First-principles data

K3GaP2 [C2/c], (110) surface, 7.3 Å film by PBE => electron affinity 2.3 eV
CoAgAl₂ [P4/mmm], aluminum-site tin (Sn_Al), on 1 of 16 sublattice sites by r²SCAN => density of states within about 0.4 eV of the Fermi level 0.233 states/eV per atom, spin polarisation near the Fermi level 11.68 %, net spin moment of the cell 5.353 μB, largest spin moment on one atom 0.822 μB
ordered Hf₀.₂₅Zr₀.₇₅S₂ [Pm], zirconium-site tantalum (Ta_Zr) (site 1 of 3), on 1 of 6 sublattice sites by PBEsol => calculated widest gap near the Fermi level 0.737 eV, calculated gap between filled and empty levels 0.000 eV
MnS [R-3m], sulfur-site selenium (Se_S), on 1 of 14 sublattice sites by PBEsol => net spin moment of the cell 0.000 μB, largest spin moment on one atom 4.045 μB
TiNbRu₄Al₂ [R-3m] by SevenNet-l3i5 (machine-learned potential) => lowest optical phonon at the zone centre (negative if imaginary) 82.75 cm⁻¹
BaSrTiNbO₆ [Pmmm] by vdW-DF => density of states within about 0.4 eV of the Fermi level 0.225 states/eV per atom
CsNbF6 [R-3], (11-20) surface, 12.0 Å film by PBEsol => surface energy 0.1 J/m2
Cu₃AgBr₄ [P-43m] by vdW-DF-cx => formation energy -0.4 eV/atom